Simulation summary

Within hybrid DFT (HSE06), B2P2N2Br4Cl6 (#64) is found to have a calculated band gap of 4.45 eV.

MnTaO3F (#2) was studied in r2SCAN+U, where its elastic constant (C44) equals 27.5 GPa, its elastic constant (C55) equals 32.0 GPa, its elastic constant (C66) equals 42.3 GPa, its elastic constant (C14) equals 7.9 GPa, its elastic constant (C15) equals 0.0 GPa and its elastic constant (C16) equals -0.3 GPa.

Within DFT (r2SCAN), CaCo2B2 (#139) is found to have a bulk modulus of 112 GPa.

CaC2O4 (#12) was studied in hybrid DFT (HSE06), where its calculated least direct gap equals 5.09 eV and its calculated band gap with spin-orbit coupling equals 4.94 eV.

Within DFT (r2SCAN), Pu2O2Te (I4/mmm) is found to have a site moments (Pu) of 4.35 μB, a site moments (O) of -0.04 μB and a site moments (Te) of -0.08 μB.

Tb2Ni3B6 (#65) was studied in DFT (r2SCAN), where its elastic constant (C44) equals 153 GPa, its elastic constant (C55) equals 169 GPa and its elastic constant (C66) equals 147 GPa.

Gd6C3Cl5 (#12) was studied in DFT (r2SCAN), where its unscreened plasma energy of free electrons equals 1.51 eV, its least unscreened plasma energy over polarisations equals 0.20 eV, its lowest plasmon equals 0.90 eV, its interband onset equals 1.09 eV, its width of clear window above plasmon equals 0.18 eV and its sunlight absorbed by an opaque piece equals 74 %.

Nb2Pd8Ge (#71) was studied in DFT (r2SCAN), where its absorption of a small sphere in water (400 to 700 nm) equals 9.2 μm²/μm³ and its absorption of a small sphere in water (700 to 1350 nm) equals 3.4 μm²/μm³.

Ba3Ge4P6 (#11) was studied in r2SCAN+rVV10, where its energy above hull equals 13 meV/atom, its cohesive energy equals 4.11 eV/atom and its density equals 4.51 g/cm³.

Within r2SCAN+rVV10 shifted to the HSE06 gap, CsMnNpS3 (P21/m) is found to have a refractive index at 589 nm (along b) of 2.50, a refractive index at 589 nm (at 33° from a) of 2.18 and a refractive index at 589 nm (at 52° from c) of 3.31.

ScIr2B2 (I4/mmm) was studied in DFT (r2SCAN), where its absorption of a small sphere in water (400 to 700 nm) equals 14 μm²/μm³ and its absorption of a small sphere in water (700 to 1350 nm) equals 7.8 μm²/μm³.

Ba3Pt8Ag (#160) was studied in DFT (r2SCAN), where its states at the Fermi level equals 0.62 per eV per atom.